crystal, space group, functional, remark, result, lab value
rutile VO2, P42/mnm, r²SCAN+U, not an altermagnet, transport spin polarization for the optimal current direction 0.00 %; maximum altermagnetic spin splitting 0.00 eV; average altermagnetic spin splitting 0.000 eV, -
Ru2ZrO5, "P21/c, monoclinic", r2SCAN meta-GGA, -, density 7.07 g/cm3; formation energy with respect to competing phases 118 meV/atom; atomization energy per atom 6.02 eV/atom; density of states at the Fermi level 0.21 per eV per atom, -
CaNF, "P-3m1, trigonal", r2SCAN meta-GGA, the magnetic order is undecided, maximum local moment m_max 0.07 μB; magnetization 0.01 T; absolute DOS spin polarization at EF 13 %, -
Nb4SiC3 MAX phase, -, r2SCAN meta-GGA, -, net spin moment 0.00 μB per atom, -
SiTeS, "Cc, monoclinic", r²SCAN+rVV10, -, density 3.73 g/cm3; formation energy with respect to competing phases 48 meV/atom; atomization energy per atom 3.84 eV/atom, -
HfCaO, "Pmmn, orthorhombic", r2SCAN meta-GGA, -, net spin moment 0.00 μB per atom, -
Co2ClF3, "C2/m, monoclinic", r²SCAN+U+rVV10, -, maximum local moment m_max 2.65 μB; magnetization 0.07 T; magnetic energy difference ΔE = E_other − EFM (lowest-energy other order) -8 meV per magnetic atom, -
monoclinic NbTe2, C2/m, r²SCAN+rVV10, -, ΔHf -0.53 eV/atom, -
NpPd2Sb, P21/c, r²SCAN+rVV10, -, volume 21.0 A^3/atom, -
CoFe7Ta3Zr, "P3m1, trigonal", r2SCAN meta-GGA, -, maximum local moment m_max 2.61 μB; magnetization 1.16 T; absolute DOS spin polarization at EF 26 %; magnetic energy difference ΔE = E_other − EFM (lowest-energy other order) 16 meV per magnetic atom, -
CoV2Hf, "Cm, monoclinic", r2SCAN meta-GGA, -, ΔHf -0.09 eV/atom, -
V3O4, "I41/amd, tetragonal", r²SCANh, -, computed minimum direct energy gap 1.22 eV; density 4.83 g/cm3, -
CoFe2Mn2(01-12) slab, "R-3m, rhombohedral", r2SCAN meta-GGA, -, surface energy per unit area 1.89 J/m^2, -
Mg2TiCN4, "P-3m1, trigonal", r²SCAN+rVV10, -, net spin moment 0.00 μB per atom, -
AlRu2Mn2, "I4/mmm, tetragonal", r2SCAN meta-GGA, -, G-modulus 93 GPa; Young modulus 233 GPa, -
Sc2PaC2, "P-3m1, trigonal", r2SCAN meta-GGA, -, density 6.51 g/cm3; formation energy with respect to competing phases 30 meV/atom; atomization energy per atom 6.48 eV/atom; density of states at the Fermi level 0.56 per eV per atom, -
Ga2Ni3Sb4, "P21/c, monoclinic", r²SCAN+rVV10, -, density 7.93 g/cm3; formation energy with respect to competing phases 127 meV/atom; atomization energy per atom 3.71 eV/atom; density of states at the Fermi level 0.29 per eV per atom, -
SrCaMoTe4, P2/m, r2SCAN meta-GGA, -, computed band gap 0.71 eV, -
Mg2CoSe3, Cm, r²SCAN+rVV10, -, ΔHf -1.05 eV/atom, -
LiSr2HgSnBi, P3m1, HSE06 with spin-orbit coupling, -, bandgap calculated using HSE06 with SOC 0.00 eV, -
FeLi2O3, "C2/m, monoclinic", HSE06 hybrid DFT, -, computed minimum direct energy gap 2.64 eV; density 3.81 g/cm3; formation energy with respect to competing phases 15 meV/atom, -
GaCo2Sm6, "Immm, orthorhombic", r2SCAN meta-GGA, -, bulk elastic modulus 49 GPa, -
Cr3Ti2Ge4, "Pnma, orthorhombic", r2SCAN meta-GGA, -, ΔHf -0.30 eV/atom, -
CdSe (cadmium selenide), "I432, cubic", r²SCAN+rVV10, -, density 3.60 g/cm3; formation energy with respect to competing phases 249 meV/atom; atomization energy per atom 2.49 eV/atom, "CdSe (P63mc): density = 5.74 g/cm³ (300 K), cohesive energy = 484 kJ/mol (heats of formation)"
FeMn3Ta2, "P63/mmc, hexagonal", r2SCAN meta-GGA, -, G-modulus 113 GPa; Young modulus 277 GPa, -
ThScMnO5, "P-1, triclinic", r²SCAN+U, -, density 6.91 g/cm3; formation energy with respect to competing phases 85 meV/atom, -
V2NbLaSe5, "P21, monoclinic", r²SCAN+rVV10, -, net spin moment 0.00 μB per atom, -
AlGa2InO6, "R3, rhombohedral", r²SCAN+rVV10, -, ΔHf -2.35 eV/atom, -
CsCl-type MnV, -, OFR2, -, density 7.64 g/cm3; density of states at the Fermi level 0.25 per eV per atom, -
SrC2, Cmce, r²SCAN+rVV10, -, density 3.29 g/cm3; atomization energy per atom 5.93 eV/atom, "SrC2 (tetragonal, I4/mmm): density = 3.2 g/cm³"
AuCu4PO4, "P-1, triclinic", r²SCAN+rVV10, -, ΔHf -1.08 eV/atom, -
Os2FeSc, "Fm-3m, cubic", r2SCAN meta-GGA, -, G-modulus 98 GPa; Young modulus 255 GPa, -